Computed values

We ran PBEsol on the band of the antisymmetric C-H stretch of CH3 bonded to O (2 modes per cell) at the reacting site before the step OMe* → O* + CH3* (earlier: OMe is adsorbed alone) on clean Rh(111) surface (in-plane cell area of 1.0 nm²) and found that its average bond length for the stretching mode is 1.103 Å.
We ran G0W0@ωB97X-D3(BJ)//ωB97X-D3(BJ) on gaseous SiF3Cl (name: chlorotrifluorosilane) and found that its binding energy of occupied level 7, counted from the highest, with levels of like energy grouped is 18.9 eV.
We ran HISS on the H(i) defect in wurtzite BeO (total magnetization (μB): 0 for q = +1, 1 for q = 0, metastable minimum for q = +1) (remark: one charge is never the lowest (negative U); one vibration describes it poorly; the carrier changes its orbital on the way; from an extrapolated curve; such barriers missed their lab check, and real ones can be far lower) and found that its classical barrier for electron capture at charge state +1 (configuration-coordinate diagram) is 0.01 eV.
We ran r²SCAN on an O atom (neighbours Ga at 1.87 Å (which has 4 O), Ga at 2.05 Å (3 O), In at 2.23 Å (6 O), In at 2.23 Å (6 O); 3.35 Å from the defect) at an O vacancy holding one H (charge -1; as H on metal; the missing O was bonded to 2 Ga and 1 Zn; nearest metals Ga at 1.6 Å, Zn at 1.7 Å, Ga at 1.9 Å, Ga at 2.9 Å and Zn at 3.4 Å) in a-InGaZnO (In:Ga:Zn = 1:3:2) (remark: such values missed their lab check; a learned potential made the glass; it may ionize in a larger cell; metals trap two of the electrons, and in HSE06 such forms are almost never as stable as charge +1) and found that its C_Q(¹⁷O) is -2.06 MHz and its EFG asymmetry parameter η is 0.43.